Simulation summary

- B20 AlPt (P2_13, No. 198), r2SCAN structure: LAK + Boltzmann transport with a constant relaxation time (remark: the same calculation in r2SCAN missed its lab check on Hall coefficients for a constant mean free path) initial slope dρ_H/dB of the ordinary Hall resistivity at 295 K (negative if electron-like) 4.88 ×10⁻¹⁰ m³/C
- W(CH3)* dissociation to W(CH2)* + H* at the (110) surface of tungsten: rev-vdW-DF2 (remark: this method missed its lab check) E_TS − E_IS, with the adsorbed reactant as initial state 0.39 eV